BEEF-vdW run on Sc5CuS8 (F-43m), neutral Sc vacancy (4-fold site), 28-atom cell, from the pure elements (remark: doubtful: it includes the strain energy of another functional's geometry) finished: formation energy = 6.72 eV
SevenNet-l3i5 (machine-learned potential) run on AlGa3PAs3 (Pmm2), neutral Ga_P, 32-atom cell, from the pure elements finished: formation energy = 2.12 eV
DFT-PBEsol run on Pt12W (Im-3), neutral H_i, 26-atom cell, W-rich finished: formation energy = -0.04 eV
hybrid DFT (HSE06) run on In5PAsSb3 (Imm2), neutral V_In (site 4 of 5), 30-atom cell, from the pure elements (remark: doubtful: it includes the strain energy of another functional's geometry) finished: formation energy = 3.46 eV
r²SCAN+D3(BJ)-ATM run on GaIn3Se3S, neutral S_In (next to 1 Ga and 3 Se) in a sheet, 32-atom cell, from the pure elements (remark: doubtful: it includes the strain energy of another functional's geometry) finished: formation energy = 2.53 eV
hybrid DFT (HSE06) run on SnAu2Ti (P4/mmm), neutral Ti_Sn, 32-atom cell, from the pure elements (remark: doubtful: it includes the strain energy of another functional's geometry) finished: formation energy = -0.13 eV
PET-OMAD-S (machine-learned potential) run on CaScSe2 (P4/nmm), neutral C interstitial, 32-atom cell, from the pure elements finished: formation energy = 2.46 eV
BEEF-vdW run on MnCsO6At (P312), neutral V_O, 27-atom cell, from the pure elements (remark: doubtful: it includes the strain energy of another functional's geometry) finished: formation energy = -0.06 eV
r²SCAN+rVV10 run on MoW3S2Te6 (Pmm2), neutral V_S, 24-atom cell, from the pure elements finished: formation energy = 3.90 eV
r²SCAN+rVV10 run on BeLa3CrS7 (P63), neutral O interstitial, 24-atom cell, from the pure elements (remark: not the ground state) finished: formation energy = -1.09 eV
DFT (r2SCAN) run on ScSr2SbO6 (C2/m), neutral V_O (4-fold site), 30-atom cell, from the pure elements finished: formation energy = 4.51 eV
DFT (r2SCAN) run on In5Se8 (I-4m2), neutral V_Se (3-fold site), 26-atom cell, Se-rich finished: formation energy = -0.47 eV